Computed values

Hg<sub>2</sub>NpO<sub>4</sub> in C2/c, #15
functional: r²SCAN+rVV10
exfoliation energy per unit area without the van der Waals term: 13.6 meV Å⁻²